compound	space group	system	method	remark	result
Pd₂Cu₃In	P6̄2m, hexagonal	-	PBEsol	-	mean atomic volume 14.1 Å³ per atom
Ta₂TiCo₉	P3̄m1, trigonal	-3% biaxial strain in the (0001) plane	EAM (force field)	-	total energy per atom referenced to zero strain 28.79 meV per atom; average in-plane stress (σxx + σyy)/2 (tensile > 0) -13.19 GPa
Sc₂Se₂O₆ClF	Pm, monoclinic	-	PBEsol	-	static k value 9.1
Al4NP3	P3m1	-	r2SCAN	-	theoretical direct band gap 0.915 eV
HfRuCuSi2	I-4m2	+0.75% biaxial strain in the (001) plane	TM	-	mean atomic volume 14.4 Å³ per atom
V₂CGe	R3m, rhombohedral	-	PBEsol	-	formation energy from the elements -0.56 eV/atom
Au₂Al₂Se₃Te	C2, monoclinic	-	r2SCAN	-	formation energy from the elements -0.52 eV/atom
Mg₂AlSn	I4/mmm, tetragonal	-	optB86b-vdW	-	mean atomic volume 21.3 Å³ per atom
Cs₆Au₄BrCl	I4/mmm, tetragonal	-	PBEsol	without LO-TO splitting	highest phonon wavenumber at q = 0 (without LO–TO splitting) 103 1/cm
α-Ta₂C	-	+1.6% biaxial strain in the (11-20) plane, other dimensions held	r2SCAN+SOC	-	density of states N(E) averaged over approximately EF ± 0.2 eV 0.194 states/eV per atom; total energy per atom referenced to zero strain 13.76 meV per atom; average in-plane stress (σxx + σyy)/2 (tensile > 0) 9.676 GPa
LiZn2ScO4	I-42m	-	r2SCAN	-	theoretical bandgap energy 3.13 eV
Sn3SeS5	R3	-	optB88-vdW	-	formation energy from the elements -0.44 eV/atom